Calculated properties

PrFe₄P₁₂ [Im3̄]; DFT-PBE (remark: 4f moments left out); net magnetic moment 0.00 μB/atom